Te on S's site beside a vacancy of S across the layer in free-standing monolayer 2H-MoS<sub>2</sub> by rev-vdW-DF2 (remark: not checked against measurements) => neutral defect formation energy (solid tellurium and α-sulfur references) 4.11 eV
O on B's site beside O on N's site in free-standing monolayer h-BN by r2SCAN+rVV10 (remark: the same atoms are lower as another defect; depends on the cell's size; a lower bound, as the guest's own compounds aren't counted; not checked against measurements) => E<sub>form</sub> of the neutral defect, B-rich, O reference: O<sub>2</sub> gas 0.58 eV, E<sub>form</sub> of the neutral defect, N-rich, O reference: O<sub>2</sub> gas 0.58 eV
4% biaxially tensile-strained free-standing ML 2H-WSe<sub>2</sub> containing one Ta_W defect by r2SCAN+rVV10 (remark: not checked against measurements) => formation energy of the neutral defect, referenced to bcc Ta and bcc W -1.12 eV
(NH<sub>3</sub>)_S in free-standing monolayer 2H-WS<sub>2</sub> by rev-vdW-DF2 (remark: the same atoms are lower as another defect; not checked against measurements) => formation energy when neutral (from N2 gas, H2 gas and α-S) 2.08 eV
B_int inside the layer in free-standing InSe monolayer by r2SCAN+rVV10 (remark: the same atoms are lower as another defect; not checked against measurements) => neutral formation energy referenced to α-B 3.80 eV